Calculations on Th6AsSe2S3 in C2/m, No. 12 with r2SCAN yield a calculated band gap of 0.0 eV.

With HSE06, we obtain for CaAg2ZrF8 in I-4, No. 82 a calculated band gap of 4.4 eV.

With r2SCAN, we obtain for Rh5Ga2Si in Pbam, No. 55 a calculated band gap of 0.0 eV.

Calculations on Cs2Ag2PdBr6 in C2/m with r²SCAN+rVV10 yield a calculated band gap of 1.5 eV.

Calculations on LaIrPtSn2 in P4/nmm, No. 129 with HSE06 yield a calculated band gap of 0.0 eV.

When BiSeI (Pnma) is measured, the optical gap is 1.32 eV (light polarised E perpendicular to c). With HSE06, we obtain for BiSeI in Pnma a calculated band gap of 2.2 eV.

With HSE06, we obtain for Na4La3CeS8 in R-3m, No. 166 a calculated band gap of 2.9 eV.

With r2SCAN, we obtain for BiIn2SbO8 in Cmmm, No. 65 a calculated band gap of 0.3 eV.

Calculations on CsLi2Cl2F in Cmcm with HSE06 yield a calculated band gap of 6.8 eV.

Calculations on Mn2FeO5 in Cmcm, No. 63 with HSE06 yield a calculated band gap of 0.0 eV.

Calculations on Co4AlSe8 in F-43m, No. 216 with r2SCAN yield a calculated band gap of 0.0 eV.

Calculations on La2Co2SnGeC in Cm with HSE06 yield a calculated band gap of 0.0 eV.

With r2SCAN, we obtain for Hf2ZnSi in P21/m a calculated band gap of 0.0 eV.

Calculations on Cs2RbGdF6 in P2_1/c, No. 14 with r2SCAN yield a calculated band gap of 6.3 eV.

Calculations on MnCmO4 in I4_1/amd, No. 141 with HSE06 yield a calculated band gap of 3.0 eV.

With HSE06, we obtain for Er7FeI12 in R-3, No. 148 (remark: 4f levels left out) a calculated band gap of 0.5 eV.

With HSE06, we obtain for La2Au4ZnSi3 in P-4m2, No. 115 a calculated band gap of 0.0 eV.

With HSE06, we obtain for TlAgPuBr6 in P-31c, No. 163 a calculated band gap of 1.0 eV.

With r²SCAN+rVV10, we obtain for SbH3C2O4F6 in Cc, No. 9 a calculated band gap of 3.8 eV.

Calculations on CoTiS2 in Pnma, No. 62 with HSE06 yield a calculated band gap of 0.8 eV.

Calculations on SrLaAuTe2Se in Cmcm with HSE06 yield a calculated band gap of 1.5 eV.

With HSE06, we obtain for CaBO2(OH) in P2_1, No. 4 a calculated band gap of 6.4 eV.

Calculations on Cs5NaBr6 in C2/m, No. 12 with HSE06 yield a calculated band gap of 5.4 eV.

Calculations on C14H11O4Rb in C2/c, No. 15 with HSE06 yield a calculated band gap of 4.6 eV.

Calculations on BaSrPd4Si2 in P-6m2, No. 187 with r2SCAN yield a calculated band gap of 0.0 eV.

Calculations on CaLa2Pd4Ga3 in P-4m2, No. 115 with r2SCAN yield a calculated band gap of 0.0 eV.

With r²SCAN+rVV10, we obtain for PbBiBr5 in P2_1/m, No. 11 a calculated band gap of 2.7 eV.

Measurements on Ca3Al2Ge3O12 (Ia-3d) find an optical gap of 6.0 eV (garnet, approximate, absorption edge near 210 nm, diffuse reflectance). With HSE06, we obtain for Ca3Al2Ge3O12 garnet a calculated band gap of 5.7 eV.

With r²SCAN+rVV10, we obtain for Cs3KNp2Te6 in C2/m, No. 12 a calculated band gap of 0.9 eV.

With r2SCAN, we obtain for Lu7Ni2Te2 in Imm2, No. 44 a calculated band gap of 0.0 eV.

With HSE06, we obtain for CsNaN4 in I4_1/amd, No. 141 a calculated band gap of 0.0 eV.

Calculations on LiSrFeF6 in P2_1/c, No. 14 with HSE06 yield a calculated band gap of 5.4 eV.